DFT (PBEsol) run on ZnCu₂Zr₂ [P4/mbm, No. 127], Vac_Zn[0] center, 30-atom cell finished: DOS near EF (about ±0.4 eV) = 0.972 states/eV per atom
PET-OMAD-S (machine-learned potential) run on Ag2Al [P4/nmm] finished: formation energy per atom = -0.03 eV/atom
r2SCAN meta-GGA run on Zn₂ZrY(110) slab [P4/mmm, No. 123], 9.6 Å film finished: work function = 3.52 eV
DFT-LDA run on B1 InP finished: DOS near EF (about ±0.4 eV) = 0.471 states/eV per atom
r2SCAN meta-GGA run on La2CoAlO6 [R-3], (11-20) surface, 5.4 Å film finished: E_vac − E_CBM = 4.68 eV
r2SCAN meta-GGA run on VMg₅O₆ [C2/m, No. 12], Va_Mg[0] center (site 3 of 3), 36-atom cell finished: net spin magnetic moment per cell = 7 Bohr magnetons, maximum local spin moment = 1.973 Bohr magnetons
r2SCAN meta-GGA run on HfCuScSe₄ [Imma, No. 74], Ag_Cu center, 1 in 4 finished: lattice parameter a = 7.744 Å, unit-cell parameter b = 7.770 Å, c-axis length = 10.98 Å, mean dopant–neighbour distance over the 4 closest atoms = 2.567 Å, change in cell volume per atom = 2.207 %
r2SCAN+rVV10 run on SnInSb [P3m1, No. 156], Zn_In center, 1 in 9 (remark: doubtful: it includes the strain energy of another functional's geometry) finished: ΔE_sub = 0.45 eV
DFT (PBEsol) run on Sn₃MgCa₄ [C2/c, No. 15], Nᵢ[0] center, 32-atom cell, from the pure elements finished: E_f = -0.16 eV
DFT (PBEsol) run on Li2NiO2 [P-3m1] finished: maximum local spin moment = 1.519 Bohr magnetons
r2SCAN meta-GGA run on Ti₄SiBi₂(101) slab [I4/mcm, No. 140], 6.6 Å film finished: work function = 3.78 eV
SCAN run on CoIrSb2P2 [Pc] (remark: doubtful: it includes the strain energy of another functional's geometry) finished: formation energy per atom = -0.48 eV/atom
vdW-DF2 run on Ra₄TeSH₄ [Cmmm, No. 65] finished: vt (polycrystal) = 1.388 km/s, Debye temperature derived from elastic moduli = 149.8 K
vdW-DF3-opt1 run on Ti2Pd3 [Cmcm], (110) surface, 17.8 Å film (remark: doubtful: it includes the strain energy of another functional's geometry) finished: surface energy = 2.02 J/m²
HSE06 hybrid DFT run on TaCr2 [Fd-3m] finished: DOS near EF (about ±0.4 eV) = 0.606 states/eV per atom
HSE06 hybrid DFT run on Cu2Ni3Ge2 [R-3m] finished: calculated band gap = 0.00 eV
TM run on YAu [Cmcm], (100) surface, 11.1 Å film finished: work function = 3.38 eV
r2SCAN meta-GGA run on AlCo₂Si₂ [P-3m1, No. 164], As_Si center, 1 in 18 finished: DOS near EF (about ±0.4 eV) = 0.300 states/eV per atom
DD-RSH-CAM run on KAuHgS2 [P-1], neutral Ar interstitial, 30-atom cell finished: calculated max. energy gap near EF = 3.252 eV, calculated energy gap between occupied and unoccupied states = 3.252 eV
DFT (PBEsol) run on TaNbC2 [P-1], neutral Ta vacancy (site 2 of 2), 32-atom cell finished: DOS near EF (about ±0.4 eV) = 0.319 states/eV per atom
r2SCAN meta-GGA run on VWZr₂C₄(11-20) slab [R3m, No. 160], 7.9 Å film finished: average nearest-neighbor distance = 2.082 Å, z_max − z_min of the slab's atomic positions = 6.529 Å, shortest nearest-neighbor distance = 1.876 Å
PBEsol+DMFT run on ReVMo₂Te₈ [Imm2, No. 44], Moᵢ[0] center, 24-atom cell finished: long-time d-shell moment in the paramagnet (maximum over sites) = 0.978 Bohr magnetons, max. d-shell μ_inst = 2.091 Bohr magnetons
WC run on AgAuSc(100) slab [P4/nmm, No. 129], 8.8 Å film finished: work function = 3.89 eV
PET-OMat-S (machine-learned potential) run on FePdTe₂ [P-3m1, No. 164] finished: incompressibility = 112 GPa
MS0 run on CdAl4AsP3S [Pm] finished: me* = 0.35 m_e
r2SCAN meta-GGA run on Sn₂Mg₂Sr [P4/nmm, No. 129] finished: lattice parameter a = 4.790 Å, c-axis length = 12.16 Å
HSEsol run on Zn₄Ni₅Cr(110) slab [P4/mmm, No. 123], 3.6 Å film finished: work function = 4.52 eV
SevenNet-l3i5 (machine-learned potential) run on Pt4Ag5 [I4/mmm] finished: average volume per atom = 16.8 Å³/atom
DFT-LDA run on SnGeSe₃ [P-31m, No. 162] finished: DOS near EF (about ±0.4 eV) = 0.367 states/eV per atom
r2SCAN+D3(BJ)-ATM run on TiCu2Ga [Fm-3m], (110) surface, 8.4 Å film finished: work function = 4.70 eV
HSE06 hybrid DFT run on AuBa₂O₂Cl [R-3m, No. 166], I_Cl center, 1 in 7 finished: calculated max. energy gap near EF = 3.607 eV, calculated energy gap between occupied and unoccupied states = 3.607 eV
PBEsol+DMFT run on Al₄AgCo₃ [Im-3m, No. 229] finished: long-time d-shell moment in the paramagnet (maximum over sites) = 0.306 Bohr magnetons, max. d-shell μ_inst = 1.352 Bohr magnetons, quasiparticle mass enhancement = 1.608